Mg3ZnSe2Te2 (space group R3m) by DFT (PBEsol) → calculated band gap 1.28 eV
Cd2SiO4 (space group #12) by hybrid DFT (HSE06) → calculated band gap 2.44 eV
Zr2TiS2Se4 (space group #156) by DFT (r2SCAN) → calculated band gap 0.33 eV
ordered AlAs0.5Sb0.5 (space group #115), under biaxial strain of +2.4% in the (001) plane by r²SCANh → calculated band gap 1.38 eV
La6AsPSe4 (space group #12) by DFT (r2SCAN) → calculated band gap 0.00 eV
Na2BiOF5 (space group #107) by PBE0 → calculated band gap 4.58 eV
AgCuZnSiSe4 (space group #82), under biaxial strain of +0.5% in the (100) plane by hybrid DFT (HSE06) → calculated band gap 1.43 eV
In2Ga2AsSb3 (space group Pmm2), +1% biaxial strain in the (100) plane by hybrid DFT (HSE06) → calculated band gap 0.00 eV
Al3P2As (space group I-4m2), +2% biaxial strain in the (001) plane by DD-RSH-CAM → calculated band gap 2.08 eV
ordered Cs1.5Rb0.5Te (space group #115), under biaxial strain of +0.75% in the (001) plane by DFT (LDA) → calculated band gap 1.66 eV
ordered AgGaSe0.5S0.5Te (space group #5), +1% biaxial strain in (001), no Poisson relaxation by hybrid DFT (HSE06) → calculated band gap 1.36 eV
Pt4Ag (space group #12) by PBEsol+SOC → calculated band gap 0.00 eV